amorphous 3:1:1 indium-gallium-zinc oxide, In atom (bonded to 5 O; to 6 O without the defect; 3.79 Å from the defect) at interstitial H (charge -1; as H on metal; nearest metals Zn at 1.7 Å, In at 1.8 Å, Zn at 2.8 Å, Ga at 3.1 Å and In at 3.2 Å) | DFT (r2SCAN) (remark: such values missed their lab check, which had only other elements; a learned potential made the glass; usually not the lowest form at this charge) | ¹¹⁵In NMR quadrupolar coupling parameter C_Q 202 MHz | quadrupole asymmetry parameter η 0.24